Computed values

Task: estimate the DFT (r2SCAN) result for Ru at the Σ7 (111) twist grain boundary in fcc Cu (substituting on the most compressed Cu site, one solute atom per 1.16 nm²) (remark: this method missed its lab check).
Answer: energy of the segregated solute minus that of the solute on a substitutional site in bulk Cu 0.02 eV

Q: What does DFT (r2SCAN) give for interfacial Nb in the Cu(111)/N-TiN(111) coincidence interface (N-terminated TiN) (solute on the most open Cu site, one per 0.66 nm², 4:3 cell match, 30° rotation, TiN strain -2.4% and -2.4%) (remark: not checked against measurements; an idealized interface, with no sites tried inside the TiN; may depend strongly on the coverage; the two sides sheared, so it depends on the coverage)?
A: The energy of the segregated solute minus that of the solute on a substitutional site in bulk Cu is -0.01 eV.